PW91 run on Sc5In3N8 [Pmm2], +2.4% uniaxial strain along [010], other dimensions held (remark: doubtful) finished: hole mass (harmonic mean over directions) = 0.628 m_e
HSE06 run on InBN2 [P-6m2], using the GaBN2 cell parameters finished: computed band gap = 0.00 eV
PBE run on hcp Ru [P63/mmc], -1.6% biaxial strain in the (10-10) plane (remark: without LO-TO splitting) finished: top optical phonon = 281 cm-1
GW (G0W0@PBE) run on ScCu2GaO4 [P-3m1], +0.8% uniaxial strain along [0001] finished: computed band gap = 2.16 eV
PET-OMAD-S (machine-learned potential) run on MgGeC2N4 [C2/m] finished: lowest optical phonon at the zone centre (negative if imaginary) = -32.74 cm⁻¹
r²SCAN run on ZrNiGeSi [Pm] finished: density of states within about 0.2 eV of the Fermi level = 0.515 states/eV per atom
LDA run on Sn3SiS4Se4 [P-3m1] finished: computed band gap = 0.24 eV
HSEsol run on Mg2CdZnO4 [Cm] finished: computed band gap = 2.77 eV